## Y2BC2H (space group Pnma), (100) slab
DFT (r2SCAN) results
surface energy σ: 1.4 J/m^2

## HfSnSe3 (space group R-3), (01-12) slab
r2SCAN+rVV10 results
surface energy σ: 0.4 J/m^2